{"formula": "GaNiPdTi", "sg": "F-43m", "xc": "PET-OMat-S (machine-learned potential)", "remark": "without LO-TO splitting", "maximum zone-center phonon frequency (no LO-TO splitting) [cm^-1]": 213}
{"formula": "PtTbP", "sg": "F-43m", "xc": "r²SCAN", "remark": "without LO-TO splitting", "maximum zone-center phonon frequency (no LO-TO splitting) [cm^-1]": 192}
{"formula": "Bi3Rh4Ti4As", "sg": "P-43m", "xc": "PET-OMAD-S (machine-learned potential)", "remark": "without LO-TO splitting", "maximum zone-center phonon frequency (no LO-TO splitting) [cm^-1]": 255}
{"formula": "PtNi7", "sg": "Cmmm", "xc": "PET-OMat-S (machine-learned potential)", "remark": "without LO-TO splitting", "maximum zone-center phonon frequency (no LO-TO splitting) [cm^-1]": 270}